{"compound": "amorphous Si3N4 with 4.3 NH2 and 4.3 NH per nm²", "system": "Mo(CO)6 adsorbed on a full inhibitor layer of butylamine (bound by BuNH2 → C4H11N*; 1.7 per nm²), 1.16 nm² cell", "method": "r2SCAN+rVV10", "remark": "one patch of a glass that a learned potential made; the slab has a lower form", "nearest-neighbour distance from the molecule's O to surface H [Å]": 2.45, "z(Mo, precursor) − z(top heavy atom, undisturbed layer) [Å]": 0.8, "sum of the Bader net atomic charges over the adsorbed molecule [e]": -0.05}
{"compound": "methylated amorphous SiO2 (a model of SiOCH), with 2.8 Si-CH3 and 1.4 OH per nm²", "system": "tricarbonyl(1,3-cyclohexadiene)ruthenium adsorbed, 1.45 nm² cell", "method": "r2SCAN+rVV10", "remark": "one patch of a glass that a learned potential made; the slab may have a lower form", "nearest-neighbour distance from the molecule's O to surface H [Å]": 2.04, "sum of the Bader net atomic charges over the adsorbed molecule [e]": 0.01}